CoPd2Si6 in Immm by DFT-LDA => DOS at the Fermi level 0.185 states/eV per atom
Ta4NbTiC4 in C2/m by DFT (PBE) => formation energy from the elements -0.73 eV per atom